Simulation summary

Compound & Case & Method & Remark & Quadrupole coupling C_Q of ¹¹⁵In [MHz] \\
\hline
low-density amorphous InGaZnO$_{4}$ (5.53 g/cm³) & In atom (bonded to 5 O at 2.05 to 2.27 Å), defect-free, quenched sample 4 & r2SCAN with semicore states & such values missed their lab check, which had only other elements; a learned potential made the glass; the sign means little, as η is near 1 & 257 \\
amorphous In2O3 & In atom (bonded to 5 O; 3.23 Å from the defect) at interstitial H (charge +1; as a hydroxyl; nearest metals In at 2.9 Å, In at 2.9 Å, In at 2.9 Å, In at 3.1 Å and In at 3.1 Å) & HSE06 on r2SCAN geometries & such values missed their lab check, which had only other elements; a learned potential made the glass & -124 \\